DFT results

the gas-phase abstraction GeH4 + NH2 → GeH3 + NH3 was studied in ωB97X-D3(BJ), where its reaction entropy at 298 K and 1 bar equals 10.3 J/(mol K) and its zero-point contribution to the reaction enthalpy equals 14.6 kJ/mol.

Within ωB97X-D3(BJ), the gas-phase abstraction MoCp2Cl2 + CH3 → MoCp2Cl + CH3Cl is found to have a reaction entropy at 298 K and 1 bar of 4.7 J/(mol K) and a zero-point contribution to the reaction enthalpy of 13.7 kJ/mol.

RhCp(CO)2 + CH3OH → Rh(CH3O)(CO)2 + CpH (gas phase) was studied in ωB97X-D3(BJ), where its reaction entropy at 298 K and 1 bar equals 20.3 J/(mol K).

Within ωB97X-D3(BJ), the gas-phase formation of RuClF4 and Al(CH3)2F from RuF5 and Al(CH3)2Cl via ligand exchange is found to have a reaction entropy at 298 K and 1 bar of -0.1 J/(mol K) and a zero-point contribution to the reaction enthalpy of -0.3 kJ/mol.

Within ωB97X-D3(BJ), the gas-phase formation of TaHCl4 and GeH3Cl from TaCl5 and GeH4 via ligand exchange is found to have a reaction entropy at 298 K and 1 bar of 29.1 J/(mol K) and a zero-point contribution to the reaction enthalpy of 3.3 kJ/mol.

Within ωB97X-D3(BJ), the gas-phase ligand exchange Ir(Me-amd)(CO)2 + SiH3N(CH3)2 → Ir(N(CH3)2)(CO)2 + SiH3N(C(CH3)(NCH3))(CH3) (Me-amd: N,N'-dimethylacetamidinate) is found to have a reaction entropy at 298 K and 1 bar of -9.4 J/(mol K) and a zero-point contribution to the reaction enthalpy of 2.2 kJ/mol.

the gas-phase reaction LaCp2Cl → LaCp2 + Cl was studied in PBE0-D3(BJ) (remark: not checked against measurements), where its reaction entropy at 298 K and 1 bar equals 125 J/(mol K).

the gas-phase reaction TiI(OMe)3 → Ti(OMe)3 + I was studied in PBE0-D3(BJ), where its reaction entropy at 298 K and 1 bar equals 150 J/(mol K).

the (EtCp)Rh(CO)2 + HCOOH gas-phase protolysis to Rh(HCOO)(CO)2 + EtCpH (EtCpH: 1-ethylcyclopentadiene) was studied in ωB97X-D3(BJ), where its reaction entropy at 298 K and 1 bar equals 4.4 J/(mol K) and its zero-point contribution to the reaction enthalpy equals -1.5 kJ/mol.

the gas-phase protolysis SiH(N(CH3)2)3 + HCl → SiCl(N(CH3)2)3 + H2 was studied in ωB97X-D3(BJ), where its reaction entropy at 298 K and 1 bar equals -19.6 J/(mol K) and its zero-point contribution to the reaction enthalpy equals -7.6 kJ/mol.

the gas-phase reaction Al(CH3CH(CH3)O)(CH3)2 + Si(OH)2(OSiH3)2 → Al(OSi(OH)(OSiH3)2)(CH3CH(CH3)O)(CH3) + CH4 (second reactant: a molecular model of a geminal silanol; surface modeled: silica) was studied in ωB97X-D3(BJ) (remark: the new group bends back onto the metal, which a surface may not allow), where its reaction entropy at 298 K and 1 bar equals -94.8 J/(mol K) and its zero-point contribution to the reaction enthalpy equals 4.9 kJ/mol.

Within ωB97X-D3(BJ), the gas-phase silylation ScCp2Cl + Si2H6 → Sc(SiH3)Cp2 + SiH3Cl is found to have a reaction entropy at 298 K and 1 bar of 0.2 J/(mol K) and a zero-point contribution to the reaction enthalpy of -1.6 kJ/mol.

Within ωB97X-D3(BJ), the gas-phase ligand exchange SiH(CH3)3 + SiH3N(CH3)2 → SiH(CH3)2(N(CH3)2) + SiH3CH3 is found to have a reaction entropy at 298 K and 1 bar of -1.3 J/(mol K) and a zero-point contribution to the reaction enthalpy of -0.8 kJ/mol.

Within ωB97X-D3(BJ), the gas-phase ligand exchange Ga(C2H5)3 + Ga(CH3)3 → Ga(C2H5)2(CH3) + Ga(C2H5)(CH3)2 is found to have a reaction entropy at 298 K and 1 bar of 22.7 J/(mol K) and a zero-point contribution to the reaction enthalpy of 0.1 kJ/mol.

Within ωB97X-D3(BJ), the gas-phase ligand exchange MoH2Cp2 + Al(N(CH3)2)3 → MoH(N(CH3)2)Cp2 + AlH(N(CH3)2)2 is found to have a reaction entropy at 298 K and 1 bar of 15.4 J/(mol K) and a zero-point contribution to the reaction enthalpy of -3.6 kJ/mol.

the protolytic ligand substitution of ScBr3(g) with CH3C(O)OH(g) that produces Sc(CH3C(O)O)Br2(g) and releases HBr(g) was studied in ωB97X-D3(BJ), where its reaction entropy at 298 K and 1 bar equals -25.3 J/(mol K) and its zero-point contribution to the reaction enthalpy equals -12.8 kJ/mol.